Computed values

With r2SCAN+rVV10, we obtain for the reaction SiH2* → SiH* + H* (decomposition of an adsorbed fragment; the group's H moves to a surface Si atom that is bonded to its site) bridging neighbouring atoms of two dimers in one row (Si and Si) on otherwise clean Si(001)-2×1, strained by +3.0% in its plane (2.51 nm² cell) (remark: a bare dimer is flat rather than buckled in some state; a state with two lone dangling bonds may have a lower, spin-polarized form; on this stretched face a flat dimer may be lower; the reference surface isn't in its lowest form) a length of the new H-Si bond in the product of 1.49 Å.
With r2SCAN+rVV10, we obtain for the reaction GeH4(g) + Cl* → H* + GeH3Cl(g) (exchange with a surface group; the two bonds swap partners) at a surface Si atom on Cl-covered Si(001)-2×1, with one C atom just under the site (2.36 nm² cell) a length of the new H-Si bond in the product of 1.48 Å.